DFT results

| compound | symmetry | case | theory | remark | result |
|---|---|---|---|---|---|
| gamma-indium monoselenide | - | interstitial Mg | DD-RSH-CAM | a lower state may be missing; this method missed its lab check | (+2/+1) level relative to the valence band maximum 1.37 eV; (+2/+1) level's depth below the conduction band minimum 0.08 eV |
| silicon carbodiimide nitride | Aea2 | interstitial Al | DD-RSH-CAM | a lower state may be missing; the carriers may be the host's own; a charge may not be stable; this method missed its lab check | (-1/-3) level relative to the valence band maximum 5.93 eV; (-1/-3) level's depth below the conduction band minimum 1.54 eV; (-3/-4) level relative to the valence band maximum 6.72 eV; (-3/-4) level's depth below the conduction band minimum 0.75 eV |
| Ag substituting for Sn in free-standing monolayer 1T-SnS2 | - | - | rev-vdW-DF2 | the same atoms are lower as another defect; such values missed their lab check | (+2/+1) level relative to the valence band maximum -0.67 eV; (+2/+1) level's depth below the conduction band minimum 2.15 eV; (+2/+1) charge transition level relative to the vacuum level -7.61 eV; (+1/0) level relative to the valence band maximum 0.24 eV; (+1/0) level's depth below the conduction band minimum 1.25 eV; (+1/0) charge transition level relative to the vacuum level -6.71 eV |
| hafnium oxide | Pca21 | interstitial Ti | G₀W₀@r²SCAN + r²SCAN relaxation energies | a lower state may be missing; less sure for a partly filled d or f shell; an unsure finite-size correction; the host's gap may be too narrow; not converged with the cell's size; not checked against measurements | (+4/+3) level relative to the valence band maximum 2.77 eV |
| substrate-free 1L 2H-WS2 with one Cl adatom | - | - | dielectric-dependent range-separated hybrid r²SCAN | such values missed their lab check | (+1/0) level relative to the valence band maximum 0.49 eV; (+1/0) level's depth below the conduction band minimum 2.44 eV; (+1/0) charge transition level relative to the vacuum level -5.95 eV; (0/-1) level relative to the valence band maximum 1.61 eV; (0/-1) level's depth below the conduction band minimum 1.31 eV; (0/-1) charge transition level relative to the vacuum level -4.82 eV |
| 3R-molybdenum disulfide | R3m | Cu incorporated on the Mo sublattice | r²SCAN+rVV10 with HSE06 band edges | less sure for a partly filled d or f shell; this method missed its lab check | (0/-1) level relative to the valence band maximum 0.47 eV; (0/-1) level's depth below the conduction band minimum 0.96 eV; (-1/-2) level relative to the valence band maximum 1.07 eV; (-1/-2) level's depth below the conduction band minimum 0.35 eV |
| interstitial metal atom, Ba, in organosilicate low-k dielectric (SiCOH) with [CH3]/[Si] = 2/3 | - | mean over cells' lowest sites | r2SCAN meta-GGA | not checked against measurements; the glass is a bond-switching model | (+2/0) level relative to the valence band maximum 4.05 eV |
| β-silicon nitride | P63/m | Hg incorporated on the Si sublattice, net spin 1 μB at charge -1 and 0 μB at charge -2 | DD-r²SCAN | - | (-1/-2) level relative to the valence band maximum 2.05 eV; (-1/-2) level's depth below the conduction band minimum 4.90 eV |
| alpha-quartz silica | - | Hf-vacancy pair (Hf_Si–V_O), net spin 0 μB at charge +2 and 1 μB at charge +1, in a metastable form at charge +2 | DD-r²SCAN | one charge is never the lowest (negative U) | (+2/+1) level relative to the valence band maximum 4.82 eV; (+2/+1) level's depth below the conduction band minimum 5.77 eV |
| dysprosium oxide | Ia-3 | B incorporated on the Dy sublattice, on the 8a site with 6 O neighbours at a mean 2.28 Å | HSE06 hybrid DFT | the carriers may be the host's own; a charge may not be stable; the host's gap may be too narrow; 4f levels left out | (+4/+3) level relative to the valence band maximum 0.75 eV; (+4/+3) level's depth below the conduction band minimum 4.72 eV |
| Au on Pd's site in free-standing monolayer PdS2 (pentagonal) | - | - | rev-vdW-DF2 | such values missed their lab check | (+1/0) level relative to the valence band maximum 0.39 eV; (+1/0) level's depth below the conduction band minimum 0.91 eV; (+1/0) charge transition level relative to the vacuum level -5.39 eV; (0/-1) level relative to the valence band maximum 1.62 eV; (0/-1) level's depth below the conduction band minimum -0.32 eV; (0/-1) charge transition level relative to the vacuum level -4.16 eV |
| wurtzite GaN | P63mc | F on N's site next to O on N's site, in its lowest form at each charge | HSE06 hybrid DFT | the pair may not be bound; its two charges lie on unlike sites or axes; not checked against measurements | (+3/+1) level relative to the valence band maximum 2.05 eV; pressure coefficient of the (+3/+1) charge transition level with respect to the valence band edge -9 meV/GPa; shift per unit pressure of the (+3/+1) trap depth measured from the conduction band edge, EC − ET 47 meV/GPa |
| ZrO2 | Pca21 | Ru on Zr's site | r²SCAN with HSE06 band edges | less sure for a partly filled d or f shell; the carriers may be the host's own; a charge may not be stable; the host's gap may be too narrow | (+3/+2) level relative to the valence band maximum 0.52 eV; (+3/+2) level's depth below the conduction band minimum 4.98 eV |
| ferroelectric lithium tantalate | - | interstitial Ni | DD-RSH-CAM | a lower state may be missing; less sure for a partly filled d or f shell; this method missed its lab check | (+4/+3) level relative to the valence band maximum 1.22 eV; (+4/+3) level's depth below the conduction band minimum 5.40 eV; (+3/+2) level relative to the valence band maximum 1.55 eV; (+3/+2) level's depth below the conduction band minimum 5.07 eV; (+2/0) level relative to the valence band maximum 6.35 eV; (+2/0) level's depth below the conduction band minimum 0.28 eV |
| C | Fd-3m | Be on C's site, net spin 1 μB at charge -1 and 0 μB at charge -2 | DD-r²SCAN | - | (-1/-2) level relative to the valence band maximum 2.38 eV; (-1/-2) level's depth below the conduction band minimum 3.21 eV |
| rutile (titanium dioxide) | - | Na incorporated on the Ti sublattice | r²SCAN with HSE06 band edges | the host's gap is unsure; the carriers probably lie mostly on the host's atoms | (+1/-3) level relative to the valence band maximum 0.55 eV; (+1/-3) level's depth below the conduction band minimum 2.83 eV |
| magnesium aluminate spinel | Fd-3m | Fe incorporated on the Al sublattice | r²SCAN with HSE06 band edges | less sure for a partly filled d or f shell; the host's gap may be too narrow; this method missed its lab check | (+2/+1) level relative to the valence band maximum 0.99 eV; (+2/+1) level's depth below the conduction band minimum 6.19 eV; (+1/0) level relative to the valence band maximum 2.17 eV; (+1/0) level's depth below the conduction band minimum 5.01 eV; (0/-1) level relative to the valence band maximum 4.62 eV; (0/-1) level's depth below the conduction band minimum 2.57 eV |
| rutile MgF2 | P42/mnm | Zn on Mg's site | G₀W₀@r²SCAN + r²SCAN relaxation energies | a charge may not be stable; the host's gap may be too narrow; not converged with the cell's size; not checked against measurements | (0/-2) level relative to the valence band maximum 11.55 eV |
| diamond cubic Si | Fd-3m | As on Si's site next to Zn on Si's site, in its lowest form at each charge | r2SCAN meta-GGA | the spin is unsure; one charge would lose its carrier to a band | (+1/0) level relative to the valence band maximum -0.11 eV; pressure coefficient of the (+1/0) charge transition level with respect to the valence band edge -5 meV/GPa; shift per unit pressure of the (+1/0) trap depth measured from the conduction band edge, EC − ET -13 meV/GPa |
| IGZO | P2/m | Al-vacancy pair (Al_Zn–V_O), with its cations ordered, on the O site with 2 Ga + 2 Zn neighbours at a mean 2.03 Å, net spin 1 μB at charge +2 and 0 μB at charge +1, in a metastable form at charge +2 | r2SCAN meta-GGA | one charge is never the lowest (negative U); the pair isn't bound at some charges; this method missed its lab check | (+2/+1) level relative to the valence band maximum 0.64 eV; (+2/+1) level's depth below the conduction band minimum 1.15 eV |
| magnesium oxide | - | Nb incorporated on the Mg sublattice | r²SCAN with HSE06 band edges | less sure for a partly filled d or f shell; the host's gap may be too narrow | (+2/+1) level relative to the valence band maximum 3.68 eV; (+2/+1) level's depth below the conduction band minimum 2.86 eV; (+1/0) level relative to the valence band maximum 4.66 eV; (+1/0) level's depth below the conduction band minimum 1.88 eV |
| B-tantalum pentoxide | - | Cd incorporated on the Ta sublattice | r²SCAN with HSE06 band edges | a charge may not be stable; the host's gap is unsure; the carriers probably lie mostly on the host's atoms | (+3/+2) level relative to the valence band maximum 0.76 eV; (+3/+2) level's depth below the conduction band minimum 3.98 eV; (+2/+1) level relative to the valence band maximum 0.83 eV; (+2/+1) level's depth below the conduction band minimum 3.91 eV |
| interstitial vanadium inside the layer in free-standing monolayer 2H-WSe2 | - | - | dielectric-dependent range-separated hybrid r²SCAN | the same atoms are lower as another defect; such values missed their lab check | (+1/0) level relative to the valence band maximum 1.33 eV; (+1/0) level's depth below the conduction band minimum 1.25 eV; (+1/0) charge transition level relative to the vacuum level -4.44 eV; (0/-1) level relative to the valence band maximum 2.32 eV; (0/-1) level's depth below the conduction band minimum 0.26 eV; (0/-1) charge transition level relative to the vacuum level -3.45 eV |
| zinc telluride | - | Si incorporated on the Zn sublattice | HSE06 hybrid DFT | a charge may not be stable; spin-orbit coupling matters here, and is left out | (0/-2) level relative to the valence band maximum 2.29 eV; (0/-2) level's depth below the conduction band minimum 0.03 eV |
| α-arsenic triselenide | - | Si incorporated on the As sublattice, on the 4e site with 3 Se neighbours at a mean 2.42 Å | HSE06 hybrid DFT | not checked against measurements | (+1/-1) level relative to the valence band maximum 1.26 eV; (+1/-1) level's depth below the conduction band minimum 0.80 eV |
| aluminum nitride | - | Ag incorporated on the Al sublattice | DD-RSH-CAM | less sure for a partly filled d or f shell | (-1/-2) level relative to the valence band maximum 2.99 eV; (-1/-2) level's depth below the conduction band minimum 3.41 eV |
| substitutional Sn on the Te site in freestanding 2H-MoTe2 monolayer | - | - | dielectric-dependent range-separated hybrid r²SCAN | the defect holds the carrier little better than the perfect sheet does; a charge is only barely stable; such values missed their lab check | (-1/-2) level relative to the valence band maximum 1.82 eV; (-1/-2) level's depth below the conduction band minimum 0.09 eV; (-1/-2) charge transition level relative to the vacuum level -3.58 eV |
| cubic strontium titanate | Pm-3m | Sb incorporated on the Ti sublattice | HSE06 + a hydrogenic model with r²SCAN's band mass | the host's gap is unsure; this method missed its lab check | (+1/0) level relative to the valence band maximum 3.33 eV; (+1/0) level's depth below the conduction band minimum 0.00 eV |
| nitrogen substituting for oxygen in amorphous indium gallium zinc oxide (In:Ga:Zn = 1:3:2) | - | at an O site originally bonded to Ga at 1.87 Å, In at 2.07 Å, In at 2.07 Å | HSE06 hybrid DFT | a learned potential made the glass; not checked against measurements, and a related check on crystals missed; one site in one model | (+1/-1) level relative to the valence band maximum 1.56 eV |
| 1T-HfS2 | P-3m1 | interstitial W | HSE06 hybrid DFT | a lower state may be missing; not converged with the cell's size; spin-orbit coupling matters here, and is left out; a less sure level; less sure for a partly filled d or f shell; a charge may not be stable; this method missed its lab check | (+4/+3) level relative to the valence band maximum 0.12 eV; (+4/+3) level's depth below the conduction band minimum 1.71 eV |
| disilicon dinitride oxide | Cmc21 | Ir incorporated on the Si sublattice | G₀W₀@r²SCAN + r²SCAN relaxation energies | spin-orbit coupling matters here, and is left out; less sure for a partly filled d or f shell; a charge may not be stable; the carriers may be the host's own; the host's gap may be too narrow; not converged with the cell's size; not checked against measurements | (+2/+1) level relative to the valence band maximum 0.54 eV |
| 4H-silicon carbide | P63mc | Os incorporated on the Si sublattice, in its lowest form at each charge | r2SCAN meta-GGA | not checked against measurements | (0/-1) level relative to the valence band maximum 2.39 eV; pressure coefficient of the (0/-1) charge transition level with respect to the valence band edge 4 meV/GPa; shift per unit pressure of the (0/-1) trap depth measured from the conduction band edge, EC − ET -2 meV/GPa |